DFT-r2SCAN predicts that a (100) slab of ZnIr₃ (I4/mmm, no. 139) (d_slab = 5.7 Å) has a mean NN distance of 2.632 Å, a geometric slab thickness excluding atomic radii of 4.061 Å and a separation of the closest pair of atoms of 2.597 Å.

DFT-PBEsol gives a (11-20)-cut slab of InNbS₂ (thickness ≈ 8 Å, V substituted for the outermost Nb) a mean NN distance of 2.465 Å, a thickness between the outermost atoms of 6.795 Å and a substituent–host NN distance in the slab of 2.282 Å.